Crystal  Symmetry  Case  Method  Remark  Result
Co2NiPtGe2Si2  Pmm2, orthorhombic  1 + 1 superlattice  PW91  doubtful  mean density of states in a window of roughly ±0.4 eV centred on E_F 0.473 states/eV per atom; spin polarization around the Fermi energy -21.87 %
Ta3Nb3Sb2  R32, rhombohedral  1 + 1 superlattice  PBEsol+SOC  -  mean density of states in a window of roughly ±0.4 eV centred on E_F 0.529 states/eV per atom
Eu2SeTe  P4/mmm  -  r2SCAN+rVV10  -  mean density of states in a window of roughly ±0.4 eV centred on E_F 0.714 states/eV per atom; spin polarization around the Fermi energy 82.61 %; largest single-site spin moment (m_max) 6.533 μB
ScAg2Mg  Fm-3m, cubic  -  LDA (VWN)  -  mean density of states in a window of roughly ±0.4 eV centred on E_F 0.652 states/eV per atom
AlGaNP  Pm  1 + 1 superlattice  revPBE  -  mean density of states in a window of roughly ±0.4 eV centred on E_F 0.067 states/eV per atom
TaNbCTe  Imm2  -  GGA-PBE  doubtful: the average over energy may be far from the value at the Fermi level itself, and can even change the other way  mean density of states in a window of roughly ±0.4 eV centred on E_F 0.401 states/eV per atom
SnPbGeSi  P-4m2, tetragonal  2 + 2 superlattice  SCAN  doubtful: the k-mesh, or the interpolation on it, may be too coarse  mean density of states in a window of roughly ±0.4 eV centred on E_F 0.081 states/eV per atom
CrMoN2  P3m1, trigonal  2 + 2 superlattice  WC  -  mean density of states in a window of roughly ±0.4 eV centred on E_F 0.538 states/eV per atom
SrEuSi4  I-4m2  -  GGA-PBEsol  -  mean density of states in a window of roughly ±0.4 eV centred on E_F 1.003 states/eV per atom; spin polarization around the Fermi energy 72.29 %; largest single-site spin moment (m_max) 6.471 μB
RuCoZnSi  F-43m, cubic  -  DFT-LDA  -  mean density of states in a window of roughly ±0.4 eV centred on E_F 0.443 states/eV per atom
HfTiCN  P-6m2, hexagonal  4 + 4 superlattice  RPBE  -  mean density of states in a window of roughly ±0.4 eV centred on E_F 0.256 states/eV per atom
InAlNSb  P3m1, trigonal  -  r2SCAN meta-GGA  -  mean density of states in a window of roughly ±0.4 eV centred on E_F 0.200 states/eV per atom
HfMoN2  P-6m2  -  r2SCAN meta-GGA  -  mean density of states in a window of roughly ±0.4 eV centred on E_F 0.536 states/eV per atom
rock-salt HfC  -  -  DFT-LDA  -  mean density of states in a window of roughly ±0.4 eV centred on E_F 0.150 states/eV per atom
Sc2TaVAl2As2  Pm  1 + 1 superlattice  SCAN  -  mean density of states in a window of roughly ±0.4 eV centred on E_F 0.399 states/eV per atom
V6NiSi  Pm-3, cubic  1 + 1 superlattice  rSCAN  doubtful  mean density of states in a window of roughly ±0.4 eV centred on E_F 1.096 states/eV per atom; spin polarization around the Fermi energy 13.31 %
MnCdPI  P3m1, trigonal  -  GGA-PBE  -  mean density of states in a window of roughly ±0.4 eV centred on E_F 0.460 states/eV per atom; spin polarization around the Fermi energy -11.09 %; largest single-site spin moment (m_max) 3.626 μB
Pb2ZrRuO6  R3m, rhombohedral  -  GGA-PBE  -  mean density of states in a window of roughly ±0.4 eV centred on E_F 0.304 states/eV per atom; largest single-site spin moment (m_max) 1.389 μB
Nb2AsP  Imm2, orthorhombic  -  LDA (VWN)  -  mean density of states in a window of roughly ±0.4 eV centred on E_F 0.282 states/eV per atom
Sn2SiGe  P2/c  2 + 2 superlattice  GGA-PBE  -  mean density of states in a window of roughly ±0.4 eV centred on E_F 0.222 states/eV per atom
AgIr  P4/mmm, tetragonal  1 + 1 superlattice  revPBE  doubtful  mean density of states in a window of roughly ±0.4 eV centred on E_F 1.385 states/eV per atom
HfNbCN  R3m  4 + 4 superlattice  GGA-PBEsol  -  mean density of states in a window of roughly ±0.4 eV centred on E_F 0.321 states/eV per atom
Mg2Cu4SnSi  P-3m1, trigonal  2 + 2 superlattice  GGA-PBE  -  mean density of states in a window of roughly ±0.4 eV centred on E_F 0.233 states/eV per atom
HfTaNb2C4  P-6m2, hexagonal  1 + 1 superlattice  PW91  -  mean density of states in a window of roughly ±0.4 eV centred on E_F 0.323 states/eV per atom